Calculated properties

## amorphous In-Zn-O with In:Zn = 2:1, O atom (bonded to 1 In and 3 Zn; 3.87 Å from the defect) at interstitial H (charge -1; as a hydroxyl; nearest metals Zn at 2.5 Å, Zn at 2.6 Å, In at 2.6 Å, In at 2.6 Å and In at 2.8 Å)
LAK on r2SCAN geometries results
remark: such values missed their lab check; a learned potential made the glass; it may ionize in a larger cell; metals trap two of the electrons, and in HSE06 such forms are almost never as stable as charge +1; includes a lasting rearrangement of the glass
nuclear quadrupole coupling constant C_Q of ¹⁷O: -2.88 MHz